Simulation summary

## tetragonal thorium nitride iodide (No. 129)
r2SCAN+rVV10 results
net spin moment: 0.00 μB per atom

## matlockite-type strontium chlorofluoride (No. 129)
DFT (r2SCAN) results
net spin moment: 0.00 μB per atom

## Ni2ZrGe (P63/mmc)
DFT (r2SCAN) results
remark: the magnetic order is undecided
net spin moment: 0.07 μB per atom

## monoclinic Fe₂Ca₁₁N₁₀ (No. 8)
DFT (r2SCAN) results
remark: the magnetic order is undecided
net spin moment: 0.00 μB per atom

## cubic ordered Sr₀.₂₅Ca₀.₇₅O (No. 221)
hybrid DFT (HSE06) results
net spin moment: 0.00 μB per atom

## orthorhombic Zn₂BaO₃ (No. 71)
hybrid DFT (HSE06) results
net spin moment: 0.00 μB per atom

## tetragonal In₁₁Cu₉Se₂₀ (No. 82)
DFT (r2SCAN) results
net spin moment: 0.00 μB per atom

## triclinic V₇MnCa₁₂O₃₂ (No. 1)
DFT (r2SCAN) results
remark: the magnetic order is undecided
net spin moment: 0.04 μB per atom

## tetragonal Ac₅BaSe₈ (No. 82)
r2SCAN+rVV10 results
net spin moment: 0.00 μB per atom

## orthorhombic PdK₂As₂ (No. 63)
r2SCAN+rVV10 results
net spin moment: 0.00 μB per atom

## TcP3 (Pnma)
r2SCAN+rVV10 results
net spin moment: 0.00 μB per atom

## monoclinic MnY₂SbO₇ (No. 12)
DFT (r2SCAN) results
net spin moment: 0.00 μB per atom

## monoclinic Pt₂MgSi₂ (No. 12)
DFT (r2SCAN) results
net spin moment: 0.00 μB per atom

## tetragonal WSn₁₁Pb₄Te₁₆ (No. 139)
r2SCAN+rVV10 results
remark: the magnetic order is undecided
net spin moment: 0.12 μB per atom

## rhombohedral W₈Ti (No. 148)
DFT (r2SCAN) results
net spin moment: 0.00 μB per atom

## SrEu2Zn (Cmcm)
r2SCAN+rVV10 results
net spin moment: 4.00 μB per atom

## tetragonal Be₁₆TiGe₁₅As₃₂ (No. 81)
r2SCANh results
net spin moment: 0.00 μB per atom

## Mg3ZrCu8 (P3m1)
DFT (r2SCAN) results
net spin moment: 0.00 μB per atom

## monoclinic Hf₈PTe₇Se₃₂ (No. 12)
vdW-DF-cx results
net spin moment: 0.00 μB per atom

## monoclinic MoMnSr₂O₆ (No. 14)
r2SCAN+U results
net spin moment: 0.00 μB per atom

## K2Zn3SnP4 (Cm)
r2SCAN+rVV10 results
net spin moment: 0.00 μB per atom

## trigonal Ga₃₅CoN₃₆ (No. 156)
r2SCANh results
remark: the magnetic order is undecided
net spin moment: 0.06 μB per atom

## orthorhombic NbLa₃O₇ (No. 62)
DFT (r2SCAN) results
net spin moment: 0.00 μB per atom

## Ta2Fe3Ge (P63/mmc)
DFT (r2SCAN) results
net spin moment: 0.00 μB per atom